Calculated properties

1. hydroxylated monoclinic-HfO2(-111) carrying 2.3 terminal and 2.3 bridging OH/nm², one impact of a neutral 25 eV Ar atom, normal-incidence trajectory, lateral offset 0.89 Å from O (1.8 Å below top) and 1.97 Å from O (1.3 Å below top), T = 0 K: r²SCAN molecular dynamics (remark: the total energy wasn't well conserved; one trajectory, not a mean) max. recoil KE of any O slab atom 6.76 eV, max. recoil KE of any Hf slab atom 3.32 eV, max. recoil KE of any H slab atom 0.60 eV